Calculated properties

Q: What does r2SCAN+U give for Nb₂FeMg₂O₈ (#15)?
A: The 11 component of the elastic stiffness tensor in Voigt notation is 224 GPa, the 12 component of the elastic stiffness tensor in Voigt notation is 100 GPa, the 13 component of the elastic stiffness tensor in Voigt notation is 98.2 GPa, the 22 component of the elastic stiffness tensor in Voigt notation is 226 GPa, the 23 component of the elastic stiffness tensor in Voigt notation is 103 GPa and the 33 component of the elastic stiffness tensor in Voigt notation is 275 GPa.

Task: estimate the r2SCAN+rVV10 result for La₂CaTe₄ (#10).
Answer: 46 component of the elastic stiffness tensor in Voigt notation 4.5 GPa

Task: estimate the r2SCAN meta-GGA result for La8Ir3Pt2 (P-1).
Answer: 11 component of the elastic stiffness tensor in Voigt notation 82.0 GPa, 12 component of the elastic stiffness tensor in Voigt notation 29.2 GPa, 13 component of the elastic stiffness tensor in Voigt notation 45.2 GPa, 22 component of the elastic stiffness tensor in Voigt notation 55.2 GPa, 23 component of the elastic stiffness tensor in Voigt notation 33.6 GPa and 33 component of the elastic stiffness tensor in Voigt notation 87.0 GPa

Task: estimate the r2SCAN+rVV10 result for ZnAuRh₂Ba₄ (#187).
Answer: 11 component of the elastic stiffness tensor in Voigt notation 53.4 GPa, 12 component of the elastic stiffness tensor in Voigt notation 37.1 GPa, 13 component of the elastic stiffness tensor in Voigt notation 6.6 GPa, 33 component of the elastic stiffness tensor in Voigt notation 25.4 GPa and 44 component of the elastic stiffness tensor in Voigt notation 1.1 GPa

Q: What does r2SCAN meta-GGA give for GaRh₂Sr₂ (#15)?
A: The 11 component of the elastic stiffness tensor in Voigt notation is 104 GPa, the 12 component of the elastic stiffness tensor in Voigt notation is 47.4 GPa, the 13 component of the elastic stiffness tensor in Voigt notation is 61.2 GPa, the 22 component of the elastic stiffness tensor in Voigt notation is 89.2 GPa, the 23 component of the elastic stiffness tensor in Voigt notation is 46.3 GPa and the 33 component of the elastic stiffness tensor in Voigt notation is 115 GPa.

Q: What does r2SCAN meta-GGA give for SnAu₃Ba₄ (#25)?
A: The 11 component of the elastic stiffness tensor in Voigt notation is 41.0 GPa, the 12 component of the elastic stiffness tensor in Voigt notation is 26.4 GPa, the 13 component of the elastic stiffness tensor in Voigt notation is 29.1 GPa, the 22 component of the elastic stiffness tensor in Voigt notation is 51.1 GPa, the 23 component of the elastic stiffness tensor in Voigt notation is 21.1 GPa and the 33 component of the elastic stiffness tensor in Voigt notation is 45.0 GPa.

Q: What does r2SCAN meta-GGA give for Al₃RuSc₃Ge₂ (#189)?
A: The 11 component of the elastic stiffness tensor in Voigt notation is 202 GPa, the 12 component of the elastic stiffness tensor in Voigt notation is 47.7 GPa, the 13 component of the elastic stiffness tensor in Voigt notation is 75.3 GPa, the 33 component of the elastic stiffness tensor in Voigt notation is 208 GPa and the 44 component of the elastic stiffness tensor in Voigt notation is 98.2 GPa.

Task: estimate the r2SCAN+U result for Cr₂Cu₅O₁₀ (#2).
Answer: 45 component of the elastic stiffness tensor in Voigt notation 2.5 GPa, 46 component of the elastic stiffness tensor in Voigt notation 4.4 GPa and 56 component of the elastic stiffness tensor in Voigt notation 9.3 GPa